| crystal | case | theory | remark | mean energy of the minority-spin Nb d level in the conduction band (above the valence band edge) [eV] | bottom of the minority-spin Nb d level in the conduction band (above the valence band edge) [eV] | top of the minority-spin Nb d level in the conduction band (above the valence band edge) [eV] | degree of filling of the minority-spin niobium d impurity level lying in the conduction band [%] | share on Nb of the minority-spin Nb d level in the conduction band [%] |
|---|---|---|---|---|---|---|---|---|
| Nb-substituted InGaZnO₄ (R3m, 25% of the Ga sublattice, 3.1×10²¹ cm⁻³) | crystal with Ga and Zn in separate layers, periodic array of neutral dopants, at the undoped r2SCAN lattice, site symmetry m, no spin-orbit coupling | LAK on r²SCAN geometries | not checked against measurements; another form is close in energy, and other methods may prefer it; dopant states pin the Fermi level, so the carrier count is an estimate | 4.92 | 4.29 | 5.58 | 0.0 | 64 |